Compound	Symmetry	Theory	Remark	K0 [GPa]
hafnium nickel telluride HfNi2Te3	C2/m	PET-OMat-S (machine-learned potential)	-	47
Co2Ni intermetallic	I4/mmm	PET-OMat-S (machine-learned potential)	-	174
Ba4SeTe3	Cmmm	PBEsol+D3(BJ)	-	37
C3Hf4N	P4/mmm	DFT-PBEsol	-	258
zirconium tantalum silicide ZrTaSi	I4/mmm	DFT-PBEsol	-	166
TaMo5Mn2Ru4	I4mm	MACE-MPA-0 (machine-learned potential)	-	214
Fe3Co3NiPt	C2/m	DFT-HSE06	doubtful: it relaxed to a cell whose proportions differ from the given one's by over 8%	156
Ta8Sn	I4/mmm	PET-MAD-S 1.6 (machine-learned potential)	-	149
AsO3Sc	R3m	SOGGA11	-	65
Mg2ZrRh intermetallic	P4mm	PET-MAD-S 1.6 (machine-learned potential)	doubtful: it relaxed to a cell whose proportions differ from the given one's by over 8%	65
YZn2Ga2 intermetallic	I4/mmm	PET-OMAD-S (machine-learned potential)	-	79
Fe2MnGeN	I4/mcm	DFT-r2SCAN	not the ground state; doubtful	155